Crystal & Symmetry & System & Method & Remark & Result \\
\hline
magnesium germanium phosphide & I$\bar{4}$2d, tetragonal & bands: hse06, direction: fastest, kelvin: 300, field: 100, length: 50, screening: 0.0169, height: 0.09 & ensemble Monte Carlo (on r2SCAN's valleys corrected by HSE06, with an input set by hand) & with an input chosen by hand & electron drift mobility in the field direction from Monte Carlo simulation 240 cm²/(V s) \\
AlGeTe$_{3}$ & P$\bar{3}$1m, trigonal & bands: r2scan, direction: fastest, kelvin: 300, field: 100, length: 50 & Monte Carlo on r2SCAN's valleys & - & electron drift mobility in the field direction from Monte Carlo simulation 160 cm²/(V s) \\
HgBeTe2 & #122 & bands: hse06, direction: fastest, kelvin: 300, field: 100, length: 50, height: 0.078 & ensemble Monte Carlo (on r2SCAN's valleys corrected by HSE06, with an input set by hand) & with an input chosen by hand & electron drift mobility in the field direction from Monte Carlo simulation 370 cm²/(V s) \\
Ga$_{2}$Sr$_{3}$O$_{6}$ & I4/mmm, tetragonal & - & ensemble Monte Carlo (on r2SCAN's valleys corrected by HSE06) & - & electron drift mobility in the field direction from Monte Carlo simulation 100 cm²/(V s); average electron energy at 300 kV/cm 0.079 eV; transient electron drift velocity averaged over the initial 50 nm at 300 kV/cm 1.31 10⁷ cm/s; drift velocity of electrons in an electric field of 300 kV/cm 1.35 10⁷ cm/s \\
BeCu$_{2}$GeS$_{4}$ & I$\bar{4}$, tetragonal & bands: hse06, direction: fastest, kelvin: 300, field: 100, length: 50 & ensemble Monte Carlo (on r2SCAN's valleys corrected by HSE06) & - & electron drift mobility in the field direction from Monte Carlo simulation 180 cm²/(V s) \\
CsZnScTe3 & Cmcm & - & ensemble Monte Carlo (on r2SCAN's valleys corrected by HSE06) & with couplings borrowed from higher states & electron drift mobility in the field direction from Monte Carlo simulation 63 cm²/(V s); average electron energy at 100 kV/cm 0.072 eV; transient electron drift velocity averaged over the initial 50 nm at 100 kV/cm 0.56 10⁷ cm/s; drift velocity of electrons in an electric field of 100 kV/cm 0.58 10⁷ cm/s \\
chalcopyrite SnMgP$_{2}$ & - & bands: hse06, direction: fastest, kelvin: 300, field: 100, length: 50, height: 0.02 & ensemble Monte Carlo (on r2SCAN's valleys corrected by HSE06, with an input set by hand) & with an input chosen by hand & electron drift mobility in the field direction from Monte Carlo simulation 140 cm²/(V s) \\
Cu2ZnSiSe2S2 & C2 & bands: hse06, direction: fastest, kelvin: 300, field: 100, length: 50, height: 0.15 & ensemble Monte Carlo (on r2SCAN's valleys corrected by HSE06, with an input set by hand) & with an input chosen by hand & electron drift mobility in the field direction from Monte Carlo simulation 710 cm²/(V s) \\